HSE06 on r2SCAN geometries gives an O atom (bonded to 1 In, 1 Ga and 2 Zn; 3.46 Å from the defect) at interstitial H (charge +1; as a hydroxyl; nearest metals Ga at 2.3 Å, Zn at 2.5 Å, Zn at 2.7 Å, In at 2.8 Å and In at 3.5 Å) in a-InGaZnO4 (cooling rate 270 K/ps) (remark: such values missed their lab check; a learned potential made the glass; includes a lasting rearrangement of the glass) an oxygen-17 quadrupolar coupling C_Q of 2.53 MHz.